DFT results

PBEsol on r²SCAN geometries predicts that substitutional zirconium on an titanium site in a-TiSi (mean over sites) (remark: not checked against measurements; a learned potential made the glass; sites were chosen for an easy hop of the host's atom) has a binding energy to a neighbouring Ti vacancy (positive if they attract) of 0.20 eV, a barrier to hop into a neighbouring Ti vacancy of 1.04 eV and an activation energy of the vacancy hop relative to Ti's own (barrier difference less binding) of -0.14 eV.
PBEsol on r²SCAN geometries gives Pd on Ti's site in amorphous Ti42C17N41 (mean over sites) (remark: not checked against measurements; a learned potential made the glass; some hops differ from the host atom's; only 1 site gave a value; sites were chosen for an easy hop of the host's atom) a binding energy to a neighbouring Ti vacancy (positive if they attract) of 0.67 eV.